Simulation summary

When the reaction AlI3* → AlI2* + I* on Al-terminated γ-TiAl(110) precovered with 17.5 Al per nm² (1.37 nm² surface supercell) is calculated with RPBE//rev-vdW-DF2, the transition-state energy relative to the adsorbed reactant is 0.22 eV and the apparent activation energy relative to the gas-phase reactant is -0.63 eV.
We ran optB88-vdW//rev-vdW-DF2 on IrH(PF3)4* → IrH(PF3)3* + PF3* on NH/Ir(111) (NH precoverage = 5.6 nm⁻²) (1.61 nm² surface supercell) (remark: the same calculation in rev-vdW-DF2 missed its lab check on clean surfaces' barriers; the layer has a lower arrangement that the search missed; the barrier may be too high, as the path starts above the reactants' lowest state; the layer rearranges into a higher form than its reference, and a lower one may exist; the search may have missed a lower arrangement of the layer; a lower path, on which other bonds change too, may exist; only an estimate, as no saddle converged) and found that its transition-state energy relative to the adsorbed reactant is 0.73 eV and its apparent activation energy relative to the gas-phase reactant is -0.30 eV.
We ran r2SCAN+rVV10//rev-vdW-DF2 on Cl transfer to the surface (Al(CH3)2Cl* → Al(CH3)2* + Cl*) on the Al-terminated Al3Ti(110) slab with a preadsorbed Br layer of 8.6 atoms nm⁻² (1.4 nm² surface supercell) (remark: the same calculation in rev-vdW-DF2 missed its lab check on clean surfaces' barriers; the surface itself rearranges; the layer rearranges into a lower form than its reference; the layer has a lower arrangement that the search missed; counts from the reactant's rearranged layer; the top may be too high, as its layer is in a higher form than the reactant's; may include a further rebuilding of the surface) and found that its transition-state energy relative to the adsorbed reactant is 1.47 eV.
We ran optB88-vdW//rev-vdW-DF2 on splitting of adsorbed cyclo[CH(SiI)CHCHCHCH] into adsorbed Cp and adsorbed SiI on the Co/Si-terminated (110) facet of CoSi2 (remark: the same calculation in rev-vdW-DF2 missed its lab check) and found that its transition-state energy relative to the adsorbed reactant is 0.64 eV.
We ran RPBE//rev-vdW-DF2 on the reaction Ru(hfac)2(CO)2* → Ru(hfac)(CO)2* + hfac* on Ru(0001) precovered with 5.0 H per nm² (1.59 nm² cell, hfac: hexafluoroacetylacetonate) (remark: the search may have missed a lower arrangement of the layer; DFT didn't follow the whole path; the reactant is unbound in this method, so this means little; the top lies below the separated reactants or products) and found that its transition-state energy relative to the adsorbed reactant is -0.17 eV.
When the reaction AlH(acac)* → Al(acac)* + H* on Al/Cu-terminated η2-CuAl(001) (axes b < c < a) (acac: acetylacetonate) is calculated with optB88-vdW//rev-vdW-DF2 (remark: the same calculation in rev-vdW-DF2 missed its lab check), the transition-state energy relative to the adsorbed reactant is 1.22 eV.
We ran optB88-vdW//rev-vdW-DF2 on the reaction Mo((CH3)3CN)2(N(CH3)2)2* → Mo((CH3)3CN)2(CH3NCH2)(N(CH3)2)* + H* on Mo(321) precovered with 9.0 NH per nm² (1.67 nm² surface supercell) (remark: the same calculation in rev-vdW-DF2 missed its lab check on clean surfaces' barriers; the layer rearranges into a higher form than its reference, and a lower one may exist; it may split as it lands; the search may have missed a lower arrangement of the layer) and found that its transition-state energy relative to the adsorbed reactant is 0.78 eV.
We ran r2SCAN+rVV10//rev-vdW-DF2 on CHNH2* dissociation to CNH2* and H* on Mo/Si-terminated t-MoSi2(110) (remark: the same calculation in rev-vdW-DF2 missed its lab check) and found that its transition-state energy relative to the adsorbed reactant is 0.45 eV.
When the surface reaction CH3N(CH3)CHCH2(a) → N(CH3)2(a) + CH2CH(a) on NiSi(010) terminated by both Ni and Si atoms (cell with b < a < c) is calculated with r2SCAN+rVV10//rev-vdW-DF2 (remark: the same calculation in rev-vdW-DF2 missed its lab check), the transition-state energy relative to the adsorbed reactant is 0.91 eV and the apparent activation energy relative to the gas-phase reactant is -1.56 eV.
We ran r2SCAN+rVV10//rev-vdW-DF2 on adsorbed SiH3CH3 splitting into adsorbed CH3 and adsorbed SiH3 on the Si-terminated (110) facet of Mo3Si, precovered with 3.7 N(CH3)2 nm⁻² (1.35 nm² surface supercell) (remark: the same calculation in rev-vdW-DF2 missed its lab check on clean surfaces' barriers; the layer rearranges into a higher form than its reference, and a lower one may exist; the search may have missed a lower arrangement of the layer) and found that its transition-state energy relative to the adsorbed reactant is 1.20 eV, its reverse reaction barrier with respect to separately adsorbed products is 0.43 eV, its apparent activation energy relative to the gas-phase reactant is -0.05 eV and its ΔEa,app (covered − clean), with gas-phase reference states is 0.61 eV.
When *CHCCHCHCHCCH → *CHCCHCHCHCC + *H over Rh(100) is calculated with RPBE//rev-vdW-DF2, the transition-state energy relative to the adsorbed reactant is 0.94 eV.
When the reaction Ru(chd)(CO)3* → Ru(cyclo[CH2CHCHCHCHCH])(CO)3* + H* on Al-terminated RuAl(100) precovered with 16.1 H per nm² (1.61 nm² cell, chd: 1,3-cyclohexadiene) is calculated with RPBE//rev-vdW-DF2, the transition-state energy relative to the adsorbed reactant is 1.10 eV.